Calculated properties

Na3 O12 U4 in R-3, no. 148 by r²SCAN+U → formation enthalpy -3.13 eV atom⁻¹
Ba1 La1 O4 Sc1 in I4mm, no. 107 by DFT (r2SCAN) → EFG tensor eigenvalue Vzz for Ba -10.9 ×10²¹ V/m², η of the EFG at Ba 0.00, magnitude of e²qQ/h at the Ba site 62.4 MHz, highest-frequency Ba NQR line 31.2 MHz, EFG tensor eigenvalue Vzz for La -14.3 ×10²¹ V/m², η of the EFG at La 0.00